Simulation summary

FrRb2TaO4 [I-42m] was studied in PBEsol, where its formation energy equals -2.22 eV per atom.
Within LDA, Pb6SiO8 [F-43m] (remark: doubtful) is found to have a hole mass (harmonic mean over directions) of 1.889 m_e.
Within r2SCAN, CaMgPH [R-3m] is found to have a density of 2.158 g/cm³, a mean distance to the nearest neighbour of 2.262 Å, a lattice constant a of 4.196 Å, a lattice constant c of 29.18 Å and a mean distance from the Mg site to its first shell of neighbours of 1.894 Å.
RuCu2Al2 [P3m1, no. 156] was studied in HSE06, where its density of states within about 0.2 eV of the Fermi level equals 0.360 states/eV per atom.